| compound | case | theory | remark | result |
|---|---|---|---|---|
| amorphous InGaZnO4 (cooled at 3 K/ps) | Ga atom (bonded to 4 O; to 5 O without the defect; 2.05 Å from the defect) at an O vacancy holding one H (charge -1; as H on metal; the missing O was bonded to 2 Ga and 1 Zn; nearest metals Zn at 1.4 Å, Ga at 1.4 Å, Ga at 2.0 Å, Zn at 3.4 Å and Zn at 3.7 Å) | HSE06 on r²SCAN geometries | such values missed their lab check; a learned potential made the glass; it may ionize in a larger cell; metals trap two of the electrons, and in HSE06 such forms are almost never as stable as charge +1 | C_Q(⁷¹Ga) -27.7 MHz |
| amorphous indium gallium oxide with an atomic In:Ga ratio of 1:2 | Ga atom (bonded to 4 O; to 5 O without the defect; 2.58 Å from the defect) at an O vacancy holding two H (charge +2; as one H on metal and a hydroxyl; the missing O was bonded to 1 In and 2 Ga; nearest metals Ga at 1.8 Å, In at 2.1 Å, Ga at 2.2 Å, In at 3.3 Å and Ga at 3.6 Å) | HSE06 on r²SCAN geometries | such values missed their lab check; a learned potential made the glass; the structure isn't a minimum in HSE06 | C_Q(⁷¹Ga) 16.5 MHz |
| amorphous InGaZnO_x (In/Ga/Zn molar ratio 3/1/2) | Ga atom (bonded to 4 O at 1.80 to 1.89 Å), no defects, quench #7 | r²SCAN with semicore states | such values missed their lab check; a learned potential made the glass | C_Q(⁷¹Ga) 5.5 MHz |
| amorphous InGaZnO_x (In/Ga/Zn molar ratio 1/3/2) | Ga atom (bonded to 5 O at 1.83 to 2.06 Å), no defects, quench #5 | HSE06 on r²SCAN geometries | such values missed their lab check; a learned potential made the glass; the sign means little, as η is near 1 | C_Q(⁷¹Ga) 9.4 MHz |
| amorphous In-Ga oxide (In:Ga = 1:1) | Ga atom (bonded to 4 O at 1.83 to 1.88 Å) (the higher in coupling of 2 such), defect-free, quenched sample 4 | r²SCAN with semicore states | such values missed their lab check; a learned potential made the glass | C_Q(⁷¹Ga) 19.6 MHz |
| a-Ga2O3 | Ga atom (neighbours O at 1.87, 1.91, 1.94, 1.96 and 2.05 Å; nearest metal Ga at 2.93 Å; 2.72 Å from the defect) at interstitial H (charge +1; as a hydroxyl; nearest metals Ga at 2.4 Å, Ga at 2.5 Å, Ga at 2.5 Å, Ga at 2.7 Å and Ga at 2.8 Å) | DFT-r2SCAN | such values missed their lab check; a learned potential made the glass | C_Q(⁷¹Ga) -7.9 MHz; EFG asymmetry parameter η 0.89 |
| amorphous gallium zinc oxide with an atomic Ga:Zn ratio of 5:1 | Ga atom (bonded to 4 O; 3.07 Å from the defect) at interstitial H (charge -1; as H on metal; nearest metals Ga at 1.7 Å, Ga at 2.0 Å, Ga at 2.5 Å, Zn at 2.9 Å and Ga at 3.1 Å) | HSE06 on r²SCAN geometries | such values missed their lab check; a learned potential made the glass; usually not the lowest form at this charge | C_Q(⁷¹Ga) 27.6 MHz |